First-principles data

RPBE//rev-vdW-DF2 run on atomic O adsorbed on Rh(211) precovered with 1.7 (MeCp) per nm², 1.78 nm² cell (remark: the same calculation in rev-vdW-DF2 missed its lab check on clean surfaces; the layer has a lower arrangement that the search missed; the clean surface's cell may differ in width) finished: adsorption energy relative to that on the clean surface (positive = destabilized) = 0.06 eV
r²SCAN on HSE06 geometries run on monoclinic ZrO2 (P21/c), Te on O's site, charge -1, spin 1/2, on the O site with 3 Zr at a mean 2.09 Å, about C1 symmetry finished: net spin magnetization summed over all O sites = 0.27 electrons, net spin magnetization summed over all Te sites = 0.01 electrons, net spin magnetization summed over all Zr sites = 0.72 electrons
HSE06 run on beta-Ga2O3 (#12), rhodium-for-gallium substitution, charge +2, spin 1, on the Ga site with 6 O at a mean 2.00 Å, about Cs symmetry, nucleus: O with 1 Rh at 1.91 Å and 2 Ga at 1.91 Å, 1.91 Å from the atom with the most spin finished: ¹⁷O principal hyperfine coupling constant (smallest in magnitude) = -1.09 MHz, ¹⁷O principal hyperfine coupling constant (middle by magnitude) = 5.47 MHz, ¹⁷O A-tensor eigenvalue of largest magnitude = -37.3 MHz, core spin-polarisation contribution to A_iso(¹⁷O) = 13.5 MHz
CCSD(T)//ωB97X-D3(BJ) run on gas-phase dissociative ionization e⁻ + Mg(NH2)(NEt2) → Mg(NEt2) + NH2⁺ + 2 e⁻ (remark: not checked against measurements) finished: thermochemical onset at 0 K = 14.80 eV
PBE0-D3(BJ)//ωB97X-D3(BJ) run on gas-phase dissociative ionization e⁻ + W(CO)5(py) → W(CO)4(py) + CO⁺ + 2 e⁻, py: pyridine (remark: not checked against measurements) finished: thermochemical onset at 0 K = 15.88 eV
HSE06 run on N_O point defect close to the interface of amorphous Al2O3 on amorphous InGaZnO4, a-Al2O3 side, 0.4 Å from interface 2, local coordination 2 Al + 2 In (remark: one site in one model; this method missed its lab check) finished: isotropic 14N hyperfine parameter at the most spin-polarized atom in charge state 0 = 21.2 MHz
r2SCAN run on interstitial H near the interface of SiO2 on Si0.75Ge0.25(110) strained to Si, 0.3 Å into the Si0.75Ge0.25 from interface 1, bonded to 2 Si at charge +1, bonded to 1 Si at charge -1, Fermi level at the VBM of Si0.75Ge0.25, against H2 molecules (remark: one site in one model; not checked against measurements) finished: defect formation energy in charge state +1 = 0.90 eV, defect formation energy in charge state -1 = 1.46 eV
DD-RSH-CAM run on ferroelectric LiTaO3, titanium interstitial (remark: a lower state may be missing; the guest may have taken a host atom's site; less sure for a partly filled d or f shell; this method missed its lab check) finished: (+3/+1) charge transition level below the CBM = 0.77 eV, (+1/0) charge transition level below the CBM = 0.59 eV